Relaxed structures from a DFT study of these cases, among others:
- the reaction HF(g) → HF(surface, split or whole) on a rearranged form of amorphous SiO2 with F, after adsorbing 0.7 HF per nm²
- the removal of one surface atom as SiF4(g) on a rearranged form of amorphous SiO2 with F, after adsorbing 0.7 HF per nm²
- the reaction HF(g) → HF(surface, split or whole) on a rearranged form of amorphous SiO2 with F, after adsorbing 1.4 HF per nm²
- the removal of one surface atom as SiF4(g) on a rearranged form of amorphous SiO2 with F, after adsorbing 1.4 HF per nm²
- the removal of one surface atom as H2O(g) on a rearranged form of amorphous SiO2 with F, after adsorbing 1.4 HF per nm²
- the reaction HF(g) → HF(surface, split or whole) on a rearranged form of amorphous SiO2 with F, after adsorbing 2.8 HF per nm²
- the removal of one surface atom as SiF4(g) on a rearranged form of amorphous SiO2 with F, after adsorbing 2.8 HF per nm²
- the removal of one surface atom as H2O(g) on a rearranged form of amorphous SiO2 with F, after adsorbing 2.8 HF per nm²

They can include metastable forms and reference structures, such as a clean host or a free molecule. Learned potentials proposed many of the starting structures, and made any amorphous part.

The starting surface (F6H6O54Si29), relaxed in r2SCAN+rVV10 with the first 34 atoms held:
95
Lattice="12.0481 0 0 -0.1842 12.0409 0 0 0 30" pbc="T T F"
H 6.495 8.504 2
H 1.397 2.37 2.221
H 5.891 4.253 2.189
H 11.44 11.547 2.236
O 0.269 11.591 2.618
O 0.771 2.226 2.933
O 8.161 3.645 3.092
H 10.633 4.226 3.212
Si 6.606 3.958 3.436
Si 6.571 8.685 3.449
Si 0.771 0.764 3.654
O 7.192 10.182 3.744
H 2.94 4.14 3.884
Si 9.444 3.98 4.027
O 5.941 2.668 4.147
O 7.549 7.546 4.092
O 5.076 8.57 4.086
O 2.237 0.405 4.21
O 6.488 5.182 4.481
O 9.145 0.083 4.704
O 11.695 0.874 4.784
O 9.067 5.368 4.81
O 3.884 10.753 4.875
O 9.703 2.679 4.951
Si 7.654 6.183 4.968
Si 7.948 10.878 5
Si 3.326 0.06 5.347
Si 10.2 1.178 5.301
Si 4.285 9.267 5.312
O 8.806 9.659 5.647
O 2.968 8.441 5.835
O 6.863 11.426 6.101
O 5.329 9.28 6.562
O 2.308 11.819 6.685
Si 2.831 4.299 5.311
O 4.432 1.187 5.633
Si 5.244 2.574 5.617
O 2.635 5.861 5.62
O 4.223 3.776 5.941
O 1.599 3.463 5.952
O 7.483 6.426 6.539
Si 2.904 7.049 6.656
O 6.346 2.703 6.779
O 10.261 1.118 6.921
Si 9.213 9.652 7.239
O 4.391 6.895 7.315
O 11.47 3.385 7.405
Si 1.034 3.306 7.464
O 8.819 3.252 7.571
O 10.65 10.304 7.583
O 1.701 7.084 7.738
O 9.211 8.111 7.676
Si 6.969 11.524 7.707
Si 10.221 2.473 7.834
Si 5.224 8.204 7.825
Si 7.426 2.518 7.941
Si 8.001 7.066 7.919
Si 2.075 0.374 8.137
O 7.74 0.935 8.079
O 1.569 1.909 8.054
O 8.063 10.408 8.118
O 1.515 4.547 8.385
O 6.659 7.804 8.46
O 5.554 11.357 8.461
O 0.659 11.546 8.725
Si 1.023 6.041 8.784
O 11.45 6.154 8.75
O 8.705 6.013 8.924
O 4.313 8.814 9.002
Si 11.316 10.774 8.996
O 3.381 0.35 9.097
O 10.322 2.122 9.399
O 6.953 2.965 9.421
Si 10.13 6.119 9.701
Si 4.616 11.886 9.689
O 10.226 11.627 9.84
O 11.635 9.455 9.878
O 1.57 6.374 10.262
O 5.611 0.988 10.481
Si 9.885 0.982 10.454
F 10.222 4.822 10.587
Si 4.187 9.111 10.579
Si 6.922 1.911 10.665
O 10.131 7.418 10.656
O 8.295 1.042 10.767
O 4.323 10.703 10.75
O 2.78 8.581 11.131
Si 11.107 8.606 11.145
F 5.347 8.394 11.36
Si 1.761 7.391 11.497
F 10.641 1.246 11.801
O 0.339 8.015 11.922
F 6.756 2.729 11.987
F 10.294 9.52 12.123
F 2.331 6.579 12.707

The starting surface (F6H6O54Si29), relaxed in r2SCAN+rVV10 with the first 34 atoms held:
95
Lattice="12.0481 0 0 -0.1842 12.0409 0 0 0 30" pbc="T T F"
H 6.495 8.504 2
H 1.397 2.37 2.221
H 5.891 4.253 2.189
H 11.44 11.547 2.236
O 0.269 11.591 2.618
O 0.771 2.226 2.933
O 8.161 3.645 3.092
H 10.633 4.226 3.212
Si 6.606 3.958 3.436
Si 6.571 8.685 3.449
Si 0.771 0.764 3.654
O 7.192 10.182 3.744
H 2.94 4.14 3.884
Si 9.444 3.98 4.027
O 5.941 2.668 4.147
O 7.549 7.546 4.092
O 5.076 8.57 4.086
O 2.237 0.405 4.21
O 6.488 5.182 4.481
O 9.145 0.083 4.704
O 11.695 0.874 4.784
O 9.067 5.368 4.81
O 3.884 10.753 4.875
O 9.703 2.679 4.951
Si 7.654 6.183 4.968
Si 7.948 10.878 5
Si 3.326 0.06 5.347
Si 10.2 1.178 5.301
Si 4.285 9.267 5.312
O 8.806 9.659 5.647
O 2.968 8.441 5.835
O 6.863 11.426 6.101
O 5.329 9.28 6.562
O 2.308 11.819 6.685
Si 3.013 4.297 5.33
O 3.012 5.892 5.467
O 4.471 1.163 5.659
Si 5.36 2.515 5.661
O 4.382 3.747 5.988
O 1.804 3.592 6.148
O 7.308 6.457 6.519
Si 2.849 7.024 6.577
O 6.538 2.622 6.782
O 10.346 1.099 6.902
Si 9.182 9.479 7.223
O 1.405 6.793 7.284
O 10.661 10.022 7.499
O 11.737 3.281 7.551
O 4.128 7.036 7.586
Si 1.307 3.314 7.668
O 9.007 7.963 7.737
Si 7.102 11.496 7.709
O 9.047 3.184 7.756
Si 10.459 2.369 7.911
Si 4.972 8.398 7.921
Si 7.613 2.445 7.978
Si 7.664 7.081 7.957
Si 1.999 0.288 8.134
O 7.957 0.87 8.056
O 8.145 10.349 8.099
O 1.963 1.921 8.212
O 0.312 11.819 8.344
O 6.407 7.951 8.521
O 1.712 4.577 8.634
Si 1.178 6.116 8.746
O 5.848 11.359 8.73
Si 11.41 10.611 8.802
O 3.999 9.26 8.877
O 7.987 5.923 9.028
O 11.708 6.102 9.346
O 0.235 9.36 9.336
O 2.737 11.609 9.258
O 10.722 1.834 9.401
O 7.097 2.813 9.473
O 1.922 7.183 9.733
O 10.361 11.259 9.874
Si 3.353 10.279 9.962
Si 1.132 8.479 10.36
Si 5.894 11.384 10.374
Si 10.265 0.713 10.459
Si 8.537 5.669 10.51
F 9.186 4.232 10.573
O 8.74 1.057 10.847
Si 7.374 1.923 10.815
O 6.187 0.84 10.932
Si 11.296 6.49 10.886
O 9.699 6.707 10.929
O 2.27 9.494 10.884
F 7.116 10.519 10.854
O 4.539 10.75 10.94
O 0.055 7.811 11.383
F 7.364 5.757 11.535
F 11.141 0.86 11.753
F 11.687 5.295 11.827
F 7.298 2.875 12.052

The surface at one coverage (F7H7O54Si29), relaxed in r2SCAN+rVV10 with the first 34 atoms held:
97
Lattice="12.0481 0 0 -0.1842 12.0409 0 0 0 30" pbc="T T F"
H 6.495 8.504 2
H 1.397 2.37 2.221
H 5.891 4.253 2.189
H 11.44 11.547 2.236
O 0.269 11.591 2.618
O 0.771 2.226 2.933
O 8.161 3.645 3.092
H 10.633 4.226 3.212
Si 6.606 3.958 3.436
Si 6.571 8.685 3.449
Si 0.771 0.764 3.654
O 7.192 10.182 3.744
H 2.94 4.14 3.884
Si 9.444 3.98 4.027
O 5.941 2.668 4.147
O 7.549 7.546 4.092
O 5.076 8.57 4.086
O 2.237 0.405 4.21
O 6.488 5.182 4.481
O 9.145 0.083 4.704
O 11.695 0.874 4.784
O 9.067 5.368 4.81
O 3.884 10.753 4.875
O 9.703 2.679 4.951
Si 7.654 6.183 4.968
Si 7.948 10.878 5
Si 3.326 0.06 5.347
Si 10.2 1.178 5.301
Si 4.285 9.267 5.312
O 8.806 9.659 5.647
O 2.968 8.441 5.835
O 6.863 11.426 6.101
O 5.329 9.28 6.562
O 2.308 11.819 6.685
Si 2.867 4.281 5.322
O 4.436 1.18 5.638
Si 5.271 2.552 5.616
O 2.675 5.846 5.619
O 1.639 3.437 5.965
O 4.26 3.76 5.963
O 7.479 6.424 6.54
O 6.451 2.624 6.697
Si 2.901 7.045 6.653
O 10.226 1.099 6.92
Si 9.208 9.648 7.238
O 11.451 3.373 7.343
O 4.374 6.908 7.344
Si 1.013 3.281 7.452
O 10.669 10.254 7.56
O 8.835 3.219 7.744
O 1.671 7.053 7.706
O 9.194 8.109 7.687
Si 6.97 11.548 7.723
Si 5.219 8.215 7.834
Si 10.251 2.431 7.867
Si 7.99 7.061 7.923
Si 7.403 2.51 7.98
Si 2.046 0.348 8.125
O 1.479 1.861 8.053
O 8.073 10.429 8.113
O 7.707 0.942 8.217
O 1.495 4.513 8.388
O 6.65 7.8 8.467
O 5.542 11.383 8.468
O 0.721 11.414 8.703
Si 1.021 6.016 8.775
O 11.446 6.119 8.771
O 8.691 6.007 8.928
O 4.327 8.852 9.011
Si 11.388 10.642 8.967
O 3.341 0.352 9.08
O 6.676 3.158 9.267
O 10.537 2.037 9.392
Si 10.117 6.068 9.706
Si 4.574 11.914 9.668
O 11.677 9.288 9.809
O 10.382 11.52 9.864
O 1.612 6.372 10.231
O 5.436 1.12 10.43
Si 10.307 0.917 10.531
Si 5.864 2.653 10.556
F 10.18 4.741 10.553
Si 4.196 9.15 10.585
F 4.605 3.567 10.744
O 10.138 7.332 10.708
O 4.334 10.745 10.758
O 8.82 0.92 11.142
Si 11.142 8.524 11.13
O 2.785 8.607 11.122
F 5.35 8.438 11.378
Si 1.805 7.378 11.475
F 11.385 1.199 11.645
H 8.558 1.582 11.786
F 6.76 2.825 11.839
O 0.37 7.953 11.93
F 10.358 9.497 12.073
F 2.417 6.565 12.665

The surface at one coverage (F8H8O54Si29), relaxed in r2SCAN+rVV10 with the first 34 atoms held:
99
Lattice="12.0481 0 0 -0.1842 12.0409 0 0 0 30" pbc="T T F"
H 6.495 8.504 2
H 1.397 2.37 2.221
H 5.891 4.253 2.189
H 11.44 11.547 2.236
O 0.269 11.591 2.618
O 0.771 2.226 2.933
O 8.161 3.645 3.092
H 10.633 4.226 3.212
Si 6.606 3.958 3.436
Si 6.571 8.685 3.449
Si 0.771 0.764 3.654
O 7.192 10.182 3.744
H 2.94 4.14 3.884
Si 9.444 3.98 4.027
O 5.941 2.668 4.147
O 7.549 7.546 4.092
O 5.076 8.57 4.086
O 2.237 0.405 4.21
O 6.488 5.182 4.481
O 9.145 0.083 4.704
O 11.695 0.874 4.784
O 9.067 5.368 4.81
O 3.884 10.753 4.875
O 9.703 2.679 4.951
Si 7.654 6.183 4.968
Si 7.948 10.878 5
Si 3.326 0.06 5.347
Si 10.2 1.178 5.301
Si 4.285 9.267 5.312
O 8.806 9.659 5.647
O 2.968 8.441 5.835
O 6.863 11.426 6.101
O 5.329 9.28 6.562
O 2.308 11.819 6.685
Si 2.875 4.257 5.327
O 4.436 1.179 5.635
Si 5.282 2.544 5.621
O 2.675 5.827 5.61
O 1.667 3.391 5.984
O 4.279 3.761 5.964
O 7.476 6.425 6.546
Si 2.965 7.026 6.627
O 6.464 2.593 6.697
O 10.238 1.109 6.921
Si 9.199 9.612 7.236
O 4.454 6.892 7.277
O 11.474 3.377 7.372
Si 1.037 3.243 7.475
O 10.671 10.211 7.533
O 8.838 3.219 7.742
O 9.192 8.063 7.705
Si 6.976 11.539 7.726
O 1.815 7.041 7.751
Si 5.195 8.236 7.829
Si 10.257 2.443 7.869
Si 7.927 7.074 7.943
Si 7.409 2.5 7.992
Si 2.038 0.297 8.139
O 1.431 1.797 8.079
O 8.082 10.413 8.111
O 7.723 0.928 8.227
H 11.284 6.892 8.268
O 1.572 4.458 8.398
O 6.634 7.896 8.464
O 5.551 11.36 8.474
O 0.743 11.307 8.706
Si 1.202 5.979 8.815
O 11.644 6.217 8.852
O 4.237 8.82 8.983
Si 11.387 10.565 8.951
O 3.333 0.303 9.089
O 8.404 6.013 9.052
O 6.697 3.155 9.272
O 10.51 2.023 9.4
Si 4.582 11.901 9.677
O 11.566 9.164 9.752
O 10.409 11.479 9.847
F 4.246 3.366 9.986
O 1.864 6.249 10.26
O 5.436 1.117 10.417
Si 5.626 2.72 10.413
Si 10.314 0.873 10.497
Si 9.092 6.01 10.509
Si 4.123 9.128 10.563
F 10 4.743 10.666
O 9.871 7.372 10.829
O 4.346 10.711 10.751
F 8.857 0.905 11.073
Si 11.069 8.418 11.102
O 2.69 8.638 11.11
F 5.251 8.348 11.334
Si 1.821 7.318 11.464
F 7.934 5.825 11.567
F 11.31 1.139 11.676
O 0.293 7.718 11.786
O 6.086 3.199 11.868
H 6.53 4.043 11.98
F 10.498 9.491 12.098
F 2.428 6.643 12.74

The surface at one coverage (F10H10O54Si29), relaxed in r2SCAN+rVV10 with the first 34 atoms held:
103
Lattice="12.0481 0 0 -0.1842 12.0409 0 0 0 30" pbc="T T F"
H 6.495 8.504 2
H 1.397 2.37 2.221
H 5.891 4.253 2.189
H 11.44 11.547 2.236
O 0.269 11.591 2.618
O 0.771 2.226 2.933
O 8.161 3.645 3.092
H 10.633 4.226 3.212
Si 6.606 3.958 3.436
Si 6.571 8.685 3.449
Si 0.771 0.764 3.654
O 7.192 10.182 3.744
H 2.94 4.14 3.884
Si 9.444 3.98 4.027
O 5.941 2.668 4.147
O 7.549 7.546 4.092
O 5.076 8.57 4.086
O 2.237 0.405 4.21
O 6.488 5.182 4.481
O 9.145 0.083 4.704
O 11.695 0.874 4.784
O 9.067 5.368 4.81
O 3.884 10.753 4.875
O 9.703 2.679 4.951
Si 7.654 6.183 4.968
Si 7.948 10.878 5
Si 3.326 0.06 5.347
Si 10.2 1.178 5.301
Si 4.285 9.267 5.312
O 8.806 9.659 5.647
O 2.968 8.441 5.835
O 6.863 11.426 6.101
O 5.329 9.28 6.562
O 2.308 11.819 6.685
Si 2.881 4.278 5.324
O 4.433 1.183 5.64
Si 5.276 2.55 5.616
O 2.679 5.838 5.635
O 1.671 3.396 5.951
O 4.279 3.768 5.966
O 7.452 6.437 6.535
O 6.468 2.607 6.685
Si 2.875 7.05 6.666
O 10.213 1.078 6.919
Si 9.208 9.644 7.24
O 11.476 3.321 7.31
Si 1.038 3.262 7.438
O 4.336 6.932 7.39
O 10.685 10.212 7.575
O 8.856 3.229 7.725
O 1.632 7.059 7.695
O 9.159 8.112 7.7
Si 6.991 11.576 7.716
Si 10.258 2.422 7.844
Si 7.951 7.066 7.927
Si 5.189 8.241 7.853
Si 7.415 2.535 7.974
Si 2.061 0.334 8.134
O 1.511 1.855 8.077
O 8.096 10.46 8.114
O 7.727 0.967 8.238
O 1.484 4.524 8.34
O 5.552 11.418 8.433
O 11.321 6.044 8.513
O 6.623 7.822 8.481
Si 0.896 6.009 8.706
O 0.726 11.404 8.704
O 8.627 6.006 8.935
O 4.315 8.897 9.042
Si 11.417 10.595 8.976
O 3.344 0.305 9.105
O 6.698 3.222 9.239
O 10.532 2.024 9.378
Si 10.115 5.994 9.597
Si 4.623 11.965 9.653
O 11.715 9.263 9.842
O 10.402 11.495 9.863
O 1.129 6.38 10.241
O 5.463 1.206 10.357
F 10.191 4.633 10.388
Si 10.354 0.896 10.492
Si 5.916 2.732 10.563
Si 4.27 9.232 10.615
F 4.599 3.608 10.699
H 2.002 6.317 10.688
O 10.261 7.195 10.656
F 6.194 6 10.818
O 4.511 10.814 10.781
F 8.904 0.988 11.115
Si 11.07 8.499 11.111
F 2.848 8.882 11.177
H 3.817 5.181 11.345
O 5.39 8.433 11.443
O 3.457 6.063 11.519
F 11.357 1.174 11.664
F 10.044 9.456 11.823
O 6.729 2.968 11.923
Si 6.21 7.145 11.891
H 7.541 2.472 12.054
F 7.706 7.55 12.105
F 0.114 8.177 12.184
H 3.248 6.08 12.459
F 5.678 6.58 13.253

The surface at one coverage (F12H12O54Si29), relaxed in r2SCAN+rVV10 with the first 34 atoms held:
107
Lattice="12.0481 0 0 -0.1842 12.0409 0 0 0 30" pbc="T T F"
H 6.495 8.504 2
H 1.397 2.37 2.221
H 5.891 4.253 2.189
H 11.44 11.547 2.236
O 0.269 11.591 2.618
O 0.771 2.226 2.933
O 8.161 3.645 3.092
H 10.633 4.226 3.212
Si 6.606 3.958 3.436
Si 6.571 8.685 3.449
Si 0.771 0.764 3.654
O 7.192 10.182 3.744
H 2.94 4.14 3.884
Si 9.444 3.98 4.027
O 5.941 2.668 4.147
O 7.549 7.546 4.092
O 5.076 8.57 4.086
O 2.237 0.405 4.21
O 6.488 5.182 4.481
O 9.145 0.083 4.704
O 11.695 0.874 4.784
O 9.067 5.368 4.81
O 3.884 10.753 4.875
O 9.703 2.679 4.951
Si 7.654 6.183 4.968
Si 7.948 10.878 5
Si 3.326 0.06 5.347
Si 10.2 1.178 5.301
Si 4.285 9.267 5.312
O 8.806 9.659 5.647
O 2.968 8.441 5.835
O 6.863 11.426 6.101
O 5.329 9.28 6.562
O 2.308 11.819 6.685
Si 2.9 4.278 5.354
Si 5.306 2.536 5.628
O 4.453 1.17 5.651
O 2.763 5.839 5.717
O 1.686 3.422 6.034
O 4.303 3.748 5.966
O 7.39 6.459 6.527
O 6.531 2.635 6.674
Si 2.832 7.086 6.725
O 10.19 0.995 6.907
Si 9.208 9.63 7.238
O 10.707 10.134 7.531
O 11.633 3.015 7.594
Si 1.189 3.199 7.57
O 4.188 7.084 7.628
O 1.513 7.059 7.668
O 9.096 8.102 7.712
Si 7.02 11.59 7.706
O 8.972 3.161 7.812
Si 7.849 7.104 7.925
Si 5.111 8.381 7.943
Si 10.295 2.214 7.976
Si 7.476 2.54 7.974
O 8.127 10.484 8.113
Si 2.12 0.303 8.162
O 7.742 0.973 8.231
O 1.979 1.922 8.196
O 1.468 4.545 8.412
O 5.574 11.484 8.39
O 6.546 7.873 8.51
O 11.262 6.005 8.577
O 0.505 11.741 8.563
Si 0.846 6.01 8.714
O 8.514 5.99 8.903
Si 11.528 10.537 8.872
F 4.323 4.142 8.984
O 4.299 9.34 8.986
O 6.765 3.254 9.226
O 3.075 11.779 9.171
O 0.223 9.221 9.427
Si 4.428 10.921 9.361
O 10.38 1.656 9.482
Si 9.989 5.974 9.57
H 1.047 9.294 9.943
Si 5.43 3.689 10.001
O 10.47 11.1 9.965
O 1.22 6.334 10.242
F 10.058 4.599 10.375
Si 10.158 0.466 10.539
F 4.577 7.144 10.651
O 10.077 7.163 10.653
F 4.871 2.435 10.765
H 5.001 6.293 10.827
H 3.193 8.469 10.826
F 8.642 0.363 10.939
O 4.856 11.036 10.912
O 5.705 4.934 10.985
O 2.285 8.619 11.131
F 7.048 9.678 11.282
H 6.551 4.947 11.523
Si 1.519 7.247 11.53
F 10.948 0.84 11.841
H 8.675 4.49 11.803
Si 5.842 10.389 11.992
Si 10.592 7.75 12.051
O 0.126 7.659 12.238
F 10.104 9.224 12.222
O 7.926 4.817 12.316
F 2.343 6.39 12.552
F 5.084 9.321 12.848
H 8.283 5.521 12.87
F 6.386 11.492 12.952
F 9.894 6.908 13.196

The surface at one coverage (F12H12O54Si29), relaxed in r2SCAN+rVV10 with the first 34 atoms held:
107
Lattice="12.0481 0 0 -0.1842 12.0409 0 0 0 30" pbc="T T F"
H 6.495 8.504 2
H 1.397 2.37 2.221
H 5.891 4.253 2.189
H 11.44 11.547 2.236
O 0.269 11.591 2.618
O 0.771 2.226 2.933
O 8.161 3.645 3.092
H 10.633 4.226 3.212
Si 6.606 3.958 3.436
Si 6.571 8.685 3.449
Si 0.771 0.764 3.654
O 7.192 10.182 3.744
H 2.94 4.14 3.884
Si 9.444 3.98 4.027
O 5.941 2.668 4.147
O 7.549 7.546 4.092
O 5.076 8.57 4.086
O 2.237 0.405 4.21
O 6.488 5.182 4.481
O 9.145 0.083 4.704
O 11.695 0.874 4.784
O 9.067 5.368 4.81
O 3.884 10.753 4.875
O 9.703 2.679 4.951
Si 7.654 6.183 4.968
Si 7.948 10.878 5
Si 3.326 0.06 5.347
Si 10.2 1.178 5.301
Si 4.285 9.267 5.312
O 8.806 9.659 5.647
O 2.968 8.441 5.835
O 6.863 11.426 6.101
O 5.329 9.28 6.562
O 2.308 11.819 6.685
Si 2.915 4.279 5.356
O 4.457 1.165 5.646
Si 5.312 2.528 5.63
O 2.808 5.843 5.713
O 1.694 3.433 6.032
O 4.311 3.739 5.98
O 7.401 6.459 6.53
O 6.54 2.612 6.673
Si 2.823 7.09 6.725
O 10.183 0.994 6.905
Si 9.196 9.629 7.237
O 10.688 10.15 7.527
O 11.629 3.022 7.567
Si 1.186 3.204 7.565
O 1.469 7.042 7.608
O 4.152 7.111 7.67
O 9.084 8.111 7.732
Si 7.003 11.596 7.706
O 8.969 3.152 7.816
Si 7.849 7.094 7.938
Si 10.302 2.216 7.971
Si 7.477 2.529 7.979
Si 5.104 8.398 7.954
O 8.103 10.474 8.129
Si 2.101 0.297 8.159
O 1.966 1.919 8.19
O 7.74 0.964 8.259
O 5.539 11.511 8.342
O 1.467 4.546 8.414
O 6.532 7.854 8.511
O 11.245 5.981 8.57
O 0.478 11.746 8.562
Si 0.823 6.014 8.688
O 8.505 5.99 8.925
Si 11.52 10.524 8.871
O 4.335 9.358 9.019
O 6.748 3.254 9.217
F 4.376 4.316 9.231
O 3.048 11.769 9.169
O 0.192 9.194 9.391
Si 4.43 10.946 9.359
O 10.416 1.642 9.467
Si 9.989 5.873 9.589
O 10.446 11.076 9.976
Si 5.546 3.773 10.117
O 1.228 6.402 10.187
H 0.772 9.181 10.177
F 10.041 4.447 10.259
H 8.567 9.691 10.416
Si 10.24 0.486 10.558
O 10.167 6.98 10.743
O 4.927 11.175 10.869
F 8.749 0.395 11.048
F 4.996 2.622 11.021
F 6.043 4.944 11.038
O 8.338 8.933 10.967
H 6.545 8.261 11.341
O 1.838 8.582 11.486
Si 1.761 6.977 11.572
O 5.655 7.937 11.552
H 5.733 6.994 11.728
Si 9.494 8.07 11.705
F 11.133 0.836 11.793
F 3.181 6.368 11.897
H 2.544 9.027 12.014
F 10.63 8.978 12.286
H 4.634 8.859 12.394
Si 4.426 11.061 12.398
F 3.173 11.975 12.631
F 0.794 6.5 12.712
O 3.99 9.546 12.738
F 8.755 7.337 12.878
F 5.591 11.572 13.311

The surface at one coverage (F14H14O54Si29), relaxed in r2SCAN+rVV10 with the first 34 atoms held:
111
Lattice="12.0481 0 0 -0.1842 12.0409 0 0 0 30" pbc="T T F"
H 6.495 8.504 2
H 1.397 2.37 2.221
H 5.891 4.253 2.189
H 11.44 11.547 2.236
O 0.269 11.591 2.618
O 0.771 2.226 2.933
O 8.161 3.645 3.092
H 10.633 4.226 3.212
Si 6.606 3.958 3.436
Si 6.571 8.685 3.449
Si 0.771 0.764 3.654
O 7.192 10.182 3.744
H 2.94 4.14 3.884
Si 9.444 3.98 4.027
O 5.941 2.668 4.147
O 7.549 7.546 4.092
O 5.076 8.57 4.086
O 2.237 0.405 4.21
O 6.488 5.182 4.481
O 9.145 0.083 4.704
O 11.695 0.874 4.784
O 9.067 5.368 4.81
O 3.884 10.753 4.875
O 9.703 2.679 4.951
Si 7.654 6.183 4.968
Si 7.948 10.878 5
Si 3.326 0.06 5.347
Si 10.2 1.178 5.301
Si 4.285 9.267 5.312
O 8.806 9.659 5.647
O 2.968 8.441 5.835
O 6.863 11.426 6.101
O 5.329 9.28 6.562
O 2.308 11.819 6.685
Si 2.913 4.276 5.36
O 4.457 1.165 5.647
Si 5.314 2.527 5.629
O 2.808 5.843 5.703
O 4.31 3.736 5.983
O 1.695 3.443 6.059
O 7.404 6.447 6.534
O 6.537 2.61 6.676
Si 2.826 7.086 6.717
O 10.193 0.999 6.905
Si 9.197 9.622 7.239
O 10.685 10.16 7.516
O 11.635 3.026 7.597
Si 1.191 3.203 7.592
O 1.478 7.037 7.609
O 4.162 7.099 7.653
O 9.101 8.093 7.704
Si 7.006 11.575 7.709
O 8.968 3.14 7.814
Si 7.87 7.085 7.939
Si 5.125 8.375 7.935
Si 10.305 2.21 7.984
Si 7.48 2.514 7.978
O 8.099 10.458 8.114
Si 2.101 0.287 8.162
O 1.978 1.913 8.207
O 7.73 0.949 8.259
O 5.543 11.475 8.361
O 1.478 4.544 8.453
O 6.542 7.838 8.512
O 0.482 11.734 8.546
O 11.272 6.003 8.643
Si 0.848 6.028 8.71
O 8.524 5.992 8.939
Si 11.512 10.517 8.865
O 4.342 9.311 9.03
O 6.75 3.232 9.224
F 4.534 4.58 9.241
O 3.047 11.735 9.172
O 0.193 9.186 9.388
Si 4.425 10.912 9.36
O 10.409 1.629 9.474
Si 9.991 5.831 9.628
O 10.495 11.085 10
Si 5.455 3.615 10.059
F 10.037 4.363 10.199
O 1.338 6.47 10.193
H 0.548 9.251 10.305
F 4.626 2.338 10.43
Si 10.244 0.474 10.573
H 3.595 8.385 10.7
F 8.612 8.892 10.688
O 10.148 6.835 10.875
O 4.893 11.073 10.887
F 8.759 0.406 11.077
F 5.891 4.341 11.38
Si 1.638 5.74 11.584
O 3.328 8.293 11.623
F 0.791 4.42 11.669
F 3.144 5.313 11.721
Si 9.452 8.025 11.71
F 11.145 0.838 11.806
O 0.978 9.474 11.946
H 1.833 8.982 12.012
H 4.095 7.868 12.08
H 1.173 10.36 12.27
H 5.502 6.11 12.441
H 11.41 8.988 12.394
Si 4.707 11.22 12.458
O 10.458 8.873 12.59
O 5.393 7.023 12.725
F 8.35 7.407 12.668
F 1.231 6.64 12.794
H 6.284 7.37 12.838
F 3.184 11.24 12.849
F 5.52 0.524 12.949
F 5.413 10.046 13.212
